Q: What does r2SCAN give for ordered BaPt<sub>2</sub>Ga<sub>1.5</sub>Al<sub>0.5</sub> (P-4m2)?
A: The bandwidth of hyperbolic dispersion is 0.00 eV and the average interband dielectric loss factor ε″ over the 800–2500 nm band is 41.

Q: What does r2SCAN give for Ag<sub>5</sub>In<sub>3</sub> (Cmmm)?
A: The bandwidth of hyperbolic dispersion is 0.00 eV and the average interband dielectric loss factor ε″ over the 800–2500 nm band is 48.

Q: What does r2SCAN give for Ba<sub>2</sub>PdZn<sub>5</sub> (Cmcm)?
A: The bandwidth of hyperbolic dispersion is 0.00 eV and the average interband dielectric loss factor ε″ over the 800–2500 nm band is 50.

Q: What does r2SCAN give for Sr<sub>4</sub>CuIn<sub>3</sub> (Pmm2)?
A: The bandwidth of hyperbolic dispersion is 0.11 eV and the average interband dielectric loss factor ε″ over the 800–2500 nm band is 25.

Q: What does r²SCAN+rVV10 give for BaYSe<sub>2</sub> (R-3m)?
A: The bandwidth of hyperbolic dispersion is 0.00 eV and the average interband dielectric loss factor ε″ over the 800–2500 nm band is 2.4.

Q: What does r2SCAN give for NbWMo<sub>3</sub> (C2/m)?
A: The bandwidth of hyperbolic dispersion is 0.00 eV and the average interband dielectric loss factor ε″ over the 800–2500 nm band is 31.

Task: estimate the r2SCAN result for SrNiSn<sub>3</sub> (I4mm).
Answer: bandwidth of hyperbolic dispersion 0.00 eV and average interband dielectric loss factor ε″ over the 800–2500 nm band 35

Task: estimate the r2SCAN result for Ni<sub>2</sub>RhSe<sub>2</sub> (P-1).
Answer: bandwidth of hyperbolic dispersion 0.00 eV and average interband dielectric loss factor ε″ over the 800–2500 nm band 48

Task: estimate the r2SCAN result for ZrTa8Nb2 (C2/m).
Answer: bandwidth of hyperbolic dispersion 0.00 eV and average interband dielectric loss factor ε″ over the 800–2500 nm band 25

Task: estimate the r2SCAN result for Sc<sub>4</sub>CSe<sub>3</sub> (I4/mmm).
Answer: bandwidth of hyperbolic dispersion 0.00 eV and average interband dielectric loss factor ε″ over the 800–2500 nm band 6.4

Q: What does r2SCAN give for BaIr2SnSb (P21/m)?
A: The bandwidth of hyperbolic dispersion is 0.00 eV and the average interband dielectric loss factor ε″ over the 800–2500 nm band is 36.

Q: What does r2SCAN give for CaY2Pd3Al3 (Amm2)?
A: The bandwidth of hyperbolic dispersion is 0.00 eV and the average interband dielectric loss factor ε″ over the 800–2500 nm band is 34.